Task: estimate the hybrid DFT (HSE06) result for a thin film exposing the (100) face of Ge2 La2 Sc1 (thickness: approx. 8 Å, indexing: ordered cell).
Answer: calculated energy band gap 0.00 eV

Q: What does HISS give for Au1 Ga3 V12 (Pmmm)?
A: The mean density of states in a window of roughly ±0.4 eV centred on E_F is 0.725 states/eV per atom.

Q: What does DFT (r2SCAN) give for boron substituting for silicon (B_Si) (site 4 of 6) in Ge2 Si3 Sn2 (Cm) (1/18 substitution)?
A: The substitution energy E_sub is 1.27 eV.

Q: What does rVV10 give for a sheet of CoTeBr (Pmmn) (2 layers)?
A: The mean density of states in a window of roughly ±0.2 eV centred on E_F is 0.428 states/eV per atom, the spin polarization ratio near the Fermi energy is -6.03 % and the largest atomic spin magnetic moment is 0.189 Bohr magnetons.